Computed values

Compound & System & Method & Remark & Result \\
\hline
fluorine incorporated in place of oxygen in the amorphous InGaZnO4 network & on a threefold-coordinated O site with In neighbors at 2.05, 2.06 and 2.12 Å in the pristine host & r2SCAN meta-GGA & a learned potential made the glass; not checked against measurements; one site in one model; in a larger cell the conduction band may take its electrons; includes a lasting rearrangement of the glass & transition level below conduction band (+1/-1) -1.32 eV \\
oxygen vacancy in amorphous In–Zn–O (In:Zn = 2:1) & sample #4, 168 atoms & DD-PBE0 & a learned potential made the glass; not checked against measurements & transition level below conduction band (+2/0, between each charge's most stable site) -0.38 eV \\
nitrogen substituting for oxygen in amorphous indium gallium zinc oxide (In:Ga:Zn = 10:1:1) & fourfold O site in the pristine host, with Ga at 1.86 Å and In at 2.18, 2.24 and 2.28 Å & HSE06 hybrid DFT & a learned potential made the glass; not checked against measurements, and a related check on crystals missed; a single hole may be bound too weakly; one site in one model & transition level below conduction band (+1/0) 0.53 eV; transition level below conduction band (0/-1) 1.22 eV; transition level above valence band (+1/0) 1.59 eV; transition level above valence band (0/-1) 0.90 eV \\
interstitial H in amorphous In-Ga-Zn-O with an In:Ga:Zn atomic ratio of 2:1:2 & sample #6, 161 atoms & r2SCAN meta-GGA & a learned potential made the glass; not checked against measurements; the RPA puts such levels lower in energy & transition level below conduction band (+1/-1, between each charge's most stable site, counting only the hydride at -1) -1.21 eV; transition level below conduction band (+1/-1, between each charge's most stable site) -0.71 eV \\
substitutional F on the O site in amorphous Ga-Zn-O (Ga:Zn = 1:2) & fourfold O site in the pristine host, with Ga at 1.92 Å and Zn at 1.96, 1.99 and 2.09 Å & HSE06 (relaxed in HSE06) & a learned potential made the glass; not checked against measurements; one site in one model; the ion has left its site, so it's more like an interstitial near a neutral vacancy; includes a lasting rearrangement of the glass & transition level below conduction band (+1/-1) -0.07 eV \\
interstitial O in amorphous In-Ga-Zn oxide (In:Ga:Zn = 2:1:1) & at a site where it rests at charge 0 as a peroxide ion, with O bonded to In at 2.25 Å, In at 2.27 Å, In at 2.28 Å, and O bonded to In at 2.15 Å, In at 2.59 Å & HISS & a learned potential made the glass; not checked against measurements, and a related check on crystals missed; one site in one model & transition level below conduction band (0/-2) 1.73 eV; transition level above valence band (0/-2) 1.66 eV \\
substitutional N on the O site in amorphous In-Zn-O (In:Zn = 1:2) & O site originally coordinated by two Zn at 1.95 and 2.03 Å and two In at 2.12 and 2.51 Å & HISS & a learned potential made the glass; not checked against measurements, and a related check on crystals missed; a single hole may be bound too weakly; one site in one model; includes a lasting rearrangement of the glass & transition level below conduction band (+1/0) 1.27 eV; transition level above valence band (+1/0) 1.85 eV \\
interstitial O2 in amorphous In-Zn-O (In:Zn = 1:3) & site next to a void, relaxing at q = 0 to triplet O2 with one O–Zn bond of 2.30 Å and no metal bond on the other O & DD-PBE0 & a learned potential made the glass; not checked against measurements, and a related check on crystals missed; one site in one model & transition level below conduction band (0/-2) 0.76 eV; transition level below conduction band (0/-1) 0.89 eV; transition level below conduction band (-1/-2) 0.63 eV \\